First-principles data

r²SCAN+rVV10 run on 79SiO₂·16TiO₂·5MgO glass (remark: a learned potential made the glass) finished: harmonic heat capacity (500 K) = 0.941 J/(g K), harmonic heat capacity (600 K) = 1.00 J/(g K)
r²SCAN+rVV10 run on 71.2In₂O₃·19.8ZnO·9Al₂O₃ glass (remark: a learned potential made the glass) finished: harmonic heat capacity (100 K) = 0.173 J/(g K), harmonic heat capacity (150 K) = 0.252 J/(g K), harmonic heat capacity (200 K) = 0.312 J/(g K), harmonic heat capacity (250 K) = 0.355 J/(g K), harmonic heat capacity (300 K) = 0.387 J/(g K), harmonic heat capacity (400 K) = 0.425 J/(g K)
r²SCAN run on Co₇₈Fe₆P₁₆ glass (remark: a learned potential made the glass) finished: harmonic heat capacity (500 K) = 0.443 J/(g K), harmonic heat capacity (600 K) = 0.448 J/(g K)
r²SCAN+rVV10 run on 35.3B₂O₃·32.8Al₂O₃·31.9BaO glass (remark: a learned potential made the glass) finished: harmonic heat capacity (100 K) = 0.246 J/(g K), harmonic heat capacity (150 K) = 0.353 J/(g K), harmonic heat capacity (200 K) = 0.442 J/(g K), harmonic heat capacity (250 K) = 0.518 J/(g K), harmonic heat capacity (300 K) = 0.582 J/(g K), harmonic heat capacity (400 K) = 0.678 J/(g K)
r²SCAN+rVV10 run on amorphous Zr54Ta27Ti19 oxide (remark: a learned potential made the glass) finished: harmonic heat capacity (500 K) = 0.491 J/(g K), harmonic heat capacity (600 K) = 0.509 J/(g K)
r²SCAN+rVV10 run on Si₆B₆₀H₃₄ glass (at.%, density 1.976 g/cm³) (remark: a learned potential made the glass) finished: harmonic heat capacity (500 K) = 1.86 J/(g K), harmonic heat capacity (600 K) = 2.06 J/(g K)
r²SCAN+rVV10 run on Si₂₁C₆₃N₁₆ glass (at.%, density 2.196 g/cm³) (remark: a learned potential made the glass) finished: harmonic heat capacity (100 K) = 0.181 J/(g K), harmonic heat capacity (150 K) = 0.344 J/(g K), harmonic heat capacity (200 K) = 0.503 J/(g K), harmonic heat capacity (250 K) = 0.648 J/(g K), harmonic heat capacity (300 K) = 0.775 J/(g K), harmonic heat capacity (400 K) = 0.977 J/(g K)
r²SCAN run on Ta₇₆Ni₁₂Si₁₂ glass (remark: a learned potential made the glass) finished: harmonic heat capacity (100 K) = 0.114 J/(g K), harmonic heat capacity (150 K) = 0.138 J/(g K), harmonic heat capacity (200 K) = 0.149 J/(g K), harmonic heat capacity (250 K) = 0.155 J/(g K), harmonic heat capacity (300 K) = 0.159 J/(g K), harmonic heat capacity (400 K) = 0.163 J/(g K)
r²SCAN+rVV10 run on Ge₄₂Te₂₀S₃₈ glass (remark: a learned potential made the glass) finished: harmonic heat capacity (500 K) = 0.355 J/(g K), harmonic heat capacity (600 K) = 0.358 J/(g K)
r²SCAN+rVV10 run on Si₂₃As₂₆Te₅₁ glass (remark: a learned potential made the glass) finished: harmonic heat capacity (500 K) = 0.267 J/(g K), harmonic heat capacity (600 K) = 0.269 J/(g K)
r²SCAN+rVV10 run on Sb₂₅Te₃₈Se₃₇ glass (remark: a learned potential made the glass) finished: harmonic heat capacity (100 K) = 0.187 J/(g K), harmonic heat capacity (150 K) = 0.208 J/(g K), harmonic heat capacity (200 K) = 0.217 J/(g K), harmonic heat capacity (250 K) = 0.222 J/(g K), harmonic heat capacity (300 K) = 0.224 J/(g K), harmonic heat capacity (400 K) = 0.227 J/(g K)
r²SCAN+rVV10 run on In₇Ge₉Te₇₂S₁₂ glass (remark: a learned potential made the glass) finished: harmonic heat capacity (100 K) = 0.177 J/(g K), harmonic heat capacity (150 K) = 0.199 J/(g K), harmonic heat capacity (200 K) = 0.209 J/(g K), harmonic heat capacity (250 K) = 0.215 J/(g K), harmonic heat capacity (300 K) = 0.218 J/(g K), harmonic heat capacity (400 K) = 0.221 J/(g K)
r²SCAN run on amorphous Cu51La49 (remark: a learned potential made the glass) finished: harmonic heat capacity (100 K) = 0.209 J/(g K), harmonic heat capacity (150 K) = 0.229 J/(g K), harmonic heat capacity (200 K) = 0.237 J/(g K), harmonic heat capacity (250 K) = 0.241 J/(g K), harmonic heat capacity (300 K) = 0.243 J/(g K), harmonic heat capacity (400 K) = 0.245 J/(g K)
r²SCAN+rVV10 run on 56SiO₂·24GeO₂·20MgO glass (remark: a learned potential made the glass) finished: harmonic heat capacity (100 K) = 0.252 J/(g K), harmonic heat capacity (150 K) = 0.391 J/(g K), harmonic heat capacity (200 K) = 0.503 J/(g K), harmonic heat capacity (250 K) = 0.595 J/(g K), harmonic heat capacity (300 K) = 0.670 J/(g K), harmonic heat capacity (400 K) = 0.780 J/(g K)
r²SCAN+rVV10 run on Ge₁₈Te₃₄Se₄₈ glass (remark: a learned potential made the glass) finished: harmonic heat capacity (500 K) = 0.260 J/(g K), harmonic heat capacity (600 K) = 0.261 J/(g K)
r²SCAN+rVV10 run on Si₈₈H₁₂ glass (at.%, density 2.144 g/cm³) (remark: a learned potential made the glass) finished: harmonic heat capacity (100 K) = 0.304 J/(g K), harmonic heat capacity (150 K) = 0.474 J/(g K), harmonic heat capacity (200 K) = 0.605 J/(g K), harmonic heat capacity (250 K) = 0.697 J/(g K), harmonic heat capacity (300 K) = 0.761 J/(g K), harmonic heat capacity (400 K) = 0.839 J/(g K)
r²SCAN+rVV10 run on 76.5SnO₂·16.7In₂O₃·6.8Al₂O₃ glass (remark: a learned potential made the glass) finished: harmonic heat capacity (500 K) = 0.456 J/(g K), harmonic heat capacity (600 K) = 0.472 J/(g K)
r²SCAN+rVV10 run on Si₄₈B₂₇N₂₅ glass (at.%, density 2.576 g/cm³) (remark: a learned potential made the glass) finished: harmonic heat capacity (100 K) = 0.239 J/(g K), harmonic heat capacity (150 K) = 0.413 J/(g K), harmonic heat capacity (200 K) = 0.562 J/(g K), harmonic heat capacity (250 K) = 0.684 J/(g K), harmonic heat capacity (300 K) = 0.782 J/(g K), harmonic heat capacity (400 K) = 0.923 J/(g K)
r²SCAN run on Ni₅₀Mo₁₇B₃₃ glass (remark: a learned potential made the glass) finished: harmonic heat capacity (100 K) = 0.200 J/(g K), harmonic heat capacity (150 K) = 0.288 J/(g K), harmonic heat capacity (200 K) = 0.347 J/(g K), harmonic heat capacity (250 K) = 0.387 J/(g K), harmonic heat capacity (300 K) = 0.415 J/(g K), harmonic heat capacity (400 K) = 0.449 J/(g K)
r²SCAN+rVV10 run on Ge₈Sb₂₉Te₁₀Se₅₃ glass (remark: a learned potential made the glass) finished: harmonic heat capacity (500 K) = 0.257 J/(g K), harmonic heat capacity (600 K) = 0.258 J/(g K)
r²SCAN run on Fe₇₅Zr₅B₂₀ glass (remark: a learned potential made the glass) finished: harmonic heat capacity (100 K) = 0.226 J/(g K), harmonic heat capacity (150 K) = 0.323 J/(g K), harmonic heat capacity (200 K) = 0.381 J/(g K), harmonic heat capacity (250 K) = 0.417 J/(g K), harmonic heat capacity (300 K) = 0.441 J/(g K), harmonic heat capacity (400 K) = 0.469 J/(g K)
r²SCAN+rVV10 run on Si₀.₅₈Y₀.₃₇Al₀.₀₅O₁.₄₁₅N₀.₂₅ glass (remark: a learned potential made the glass) finished: harmonic heat capacity (500 K) = 0.716 J/(g K), harmonic heat capacity (600 K) = 0.754 J/(g K)
r²SCAN run on amorphous Co42Fe27Ta18Ni13 (remark: a learned potential made the glass) finished: harmonic heat capacity (500 K) = 0.303 J/(g K), harmonic heat capacity (600 K) = 0.306 J/(g K)
r²SCAN+rVV10 run on amorphous Si70La25Zr5 oxide (remark: a learned potential made the glass) finished: harmonic heat capacity (500 K) = 0.661 J/(g K), harmonic heat capacity (600 K) = 0.697 J/(g K)